{"compound": "BuSH adsorbed on amorphous HfO2 with 6.7 OH per nm²", "system": "coverage 0.84 per nm², intact", "method": "r2SCAN+rVV10", "remark": "one small patch, and a learned potential made the glass", "substrate deformation energy E_def,sub [eV]": 0.13, "adsorbate deformation energy [eV]": 0.05, "interaction energy between the distorted adsorbate and distorted surface [eV]": -1.27, "adsorption energy contribution from nonlocal vdW correlation [eV]": -0.53}
{"compound": "RuO4 adsorption on Si(100)-2×1 with a single H on each atom of every dimer", "system": "coverage 0.85 per nm², intact", "method": "r2SCAN+rVV10", "remark": "the gap nearly closes, so it's sensitive to the cell and method; at best metastable, as a reacted form is lower in r2SCAN+rVV10; a bond of the surface opens", "substrate deformation energy E_def,sub [eV]": 2.10, "adsorbate deformation energy [eV]": 3.22, "interaction energy between the distorted adsorbate and distorted surface [eV]": -8.64, "adsorption energy contribution from nonlocal vdW correlation [eV]": -0.28, "adsorption ΔZPE [eV]": 0.02, "maximum adsorbate vibrational wavenumber (harmonic approximation) [1/cm]": 978}
{"compound": "GaMe3 adsorbed on fluorinated α-Al2O3(0001), with 15.3 bridging F per nm²", "system": "coverage 0.73 per nm², intact", "method": "r2SCAN+rVV10", "substrate deformation energy E_def,sub [eV]": 0.00, "adsorbate deformation energy [eV]": 0.01, "interaction energy between the distorted adsorbate and distorted surface [eV]": -0.41, "adsorption energy contribution from nonlocal vdW correlation [eV]": -0.29}
{"compound": "Hf(NEtMe)4 adsorbed on bare Ge(100), with buckled dimers (p(2×2))", "system": "coverage 0.39 per nm², intact", "method": "r2SCAN+rVV10", "substrate deformation energy E_def,sub [eV]": 0.66, "adsorbate deformation energy [eV]": 2.62, "interaction energy between the distorted adsorbate and distorted surface [eV]": -5.99, "adsorption energy contribution from nonlocal vdW correlation [eV]": -1.00}
{"compound": "NF3 on hydroxylated monoclinic ZrO2(-111) with 4.5 bridging OH per nm²", "system": "coverage 0.75 per nm², intact", "method": "r2SCAN+rVV10", "remark": "at best metastable, as a reacted form is lower in r2SCAN+rVV10", "substrate deformation energy E_def,sub [eV]": 0.01, "adsorbate deformation energy [eV]": 0.01, "interaction energy between the distorted adsorbate and distorted surface [eV]": -0.48, "adsorption energy contribution from nonlocal vdW correlation [eV]": -0.22, "adsorption ΔZPE [eV]": 0.03, "maximum adsorbate vibrational wavenumber (harmonic approximation) [1/cm]": 1062}
{"compound": "SiHCl3 on the dehydroxylated, siloxane-bridged α-quartz SiO2(0001) surface", "system": "coverage 0.70 per nm², intact", "method": "r2SCAN+rVV10", "substrate deformation energy E_def,sub [eV]": 0.00, "adsorbate deformation energy [eV]": 0.00, "interaction energy between the distorted adsorbate and distorted surface [eV]": -0.32, "adsorption energy contribution from nonlocal vdW correlation [eV]": -0.24, "adsorption ΔZPE [eV]": 0.01, "maximum adsorbate vibrational wavenumber (harmonic approximation) [1/cm]": 2299}
{"compound": "pyridine/Al(111), clean surface", "system": "coverage 0.91 per nm², intact", "method": "r2SCAN+rVV10", "substrate deformation energy E_def,sub [eV]": 0.16, "adsorbate deformation energy [eV]": 0.02, "interaction energy between the distorted adsorbate and distorted surface [eV]": -1.09, "adsorption energy contribution from nonlocal vdW correlation [eV]": -0.25}
{"compound": "aniline adsorbed on bare monoclinic WO3(001)", "system": "coverage 0.92 per nm², intact", "method": "r2SCAN+rVV10", "substrate deformation energy E_def,sub [eV]": 0.28, "adsorbate deformation energy [eV]": 0.08, "interaction energy between the distorted adsorbate and distorted surface [eV]": -1.93, "adsorption energy contribution from nonlocal vdW correlation [eV]": -0.46}
{"compound": "SiH2I2 adsorbed on TiN(111), with a full layer of NH in the places of the next N", "system": "coverage 1.08 per nm², intact", "method": "r2SCAN+rVV10", "remark": "an idealized termination; at best metastable, as a reacted form is lower in r2SCAN+rVV10", "substrate deformation energy E_def,sub [eV]": 0.01, "adsorbate deformation energy [eV]": 0.00, "interaction energy between the distorted adsorbate and distorted surface [eV]": -0.48, "adsorption energy contribution from nonlocal vdW correlation [eV]": -0.35, "adsorption ΔZPE [eV]": 0.00, "maximum adsorbate vibrational wavenumber (harmonic approximation) [1/cm]": 2252}
{"compound": "AlHMe2 adsorbed on bare CoSi2(111), ending in a Si-Co-Si trilayer", "system": "coverage 0.91 per nm², intact", "method": "r2SCAN+rVV10", "remark": "at best metastable, as a reacted form is lower in r2SCAN+rVV10", "substrate deformation energy E_def,sub [eV]": 0.00, "adsorbate deformation energy [eV]": 0.00, "interaction energy between the distorted adsorbate and distorted surface [eV]": -0.31, "adsorption energy contribution from nonlocal vdW correlation [eV]": -0.22}
{"compound": "SF4(ads) on Si0.5Ge0.5(100)-(2×1)-H, with two H per dimer, one on each atom", "system": "coverage 0.82 per nm², intact", "method": "r2SCAN+rVV10", "remark": "one random arrangement of the alloy; at best metastable, as a reacted form is lower in r2SCAN+rVV10", "substrate deformation energy E_def,sub [eV]": 0.01, "adsorbate deformation energy [eV]": 0.01, "interaction energy between the distorted adsorbate and distorted surface [eV]": -0.33, "adsorption energy contribution from nonlocal vdW correlation [eV]": -0.20, "adsorption ΔZPE [eV]": 0.01, "maximum adsorbate vibrational wavenumber (harmonic approximation) [1/cm]": 841}
{"compound": "adsorbed CH4 on bare Pd(111)", "system": "coverage 0.95 per nm², intact", "method": "r2SCAN+rVV10", "substrate deformation energy E_def,sub [eV]": 0.00, "adsorbate deformation energy [eV]": 0.00, "interaction energy between the distorted adsorbate and distorted surface [eV]": -0.25, "adsorption energy contribution from nonlocal vdW correlation [eV]": -0.14, "adsorption ΔZPE [eV]": 0.00, "maximum adsorbate vibrational wavenumber (harmonic approximation) [1/cm]": 3129}
{"compound": "GaCl3 adsorbed on a bare anatase TiO2(101) slab", "system": "coverage 0.86 per nm², intact", "method": "r2SCAN+rVV10", "substrate deformation energy E_def,sub [eV]": 0.81, "adsorbate deformation energy [eV]": 0.76, "interaction energy between the distorted adsorbate and distorted surface [eV]": -3.80, "adsorption energy contribution from nonlocal vdW correlation [eV]": -0.42, "adsorption ΔZPE [eV]": 0.03, "maximum adsorbate vibrational wavenumber (harmonic approximation) [1/cm]": 427}
{"compound": "InCl3 on the unpassivated (10-10) face of wurtzite ZnO", "system": "coverage 0.75 per nm², intact", "method": "r2SCAN+rVV10", "substrate deformation energy E_def,sub [eV]": 1.47, "adsorbate deformation energy [eV]": 1.18, "interaction energy between the distorted adsorbate and distorted surface [eV]": -6.27, "adsorption energy contribution from nonlocal vdW correlation [eV]": -0.51, "adsorption ΔZPE [eV]": 0.04, "maximum adsorbate vibrational wavenumber (harmonic approximation) [1/cm]": 302}
{"compound": "AlMe2Cl adsorbate on pristine NiO(100)", "system": "coverage 0.73 per nm², intact", "method": "r2SCAN+rVV10", "remark": "no Hubbard U", "substrate deformation energy E_def,sub [eV]": 0.39, "adsorbate deformation energy [eV]": 0.77, "interaction energy between the distorted adsorbate and distorted surface [eV]": -3.75, "adsorption energy contribution from nonlocal vdW correlation [eV]": -0.49}
{"compound": "benzotriazole adsorbed on bare cubic TaN(100), distorted", "system": "coverage 0.65 per nm², intact", "method": "r2SCAN+rVV10", "remark": "the thin slab distorts; the surface is metastable, as it has a lower form", "substrate deformation energy E_def,sub [eV]": 0.81, "adsorbate deformation energy [eV]": 1.25, "interaction energy between the distorted adsorbate and distorted surface [eV]": -4.73, "adsorption energy contribution from nonlocal vdW correlation [eV]": -0.67}